First-principles data

## the product complex of the gas-phase protolysis Ta((CH3)3CN)(N(CH3)2)3 + HCOOH → Ta((CH3)3CN)(N(CH3)2)2(HCOO) + HN(CH3)2, singlet
ωB97X-D3(BJ) results
Ta–N distance (bond broken in the reaction): 2.40 Å
Mayer bond order for the tantalum–nitrogen bond that undergoes cleavage in the reaction: 0.35
H–O distance (bond broken in the reaction): 2.47 Å
Mayer bond order for the hydrogen–oxygen bond that undergoes cleavage in the reaction: 0.00
distance between the Ta and O atoms that become bonded in the reaction: 2.26 Å
Mayer bond order (MBO) of the Ta–O bond created during the reaction: 0.78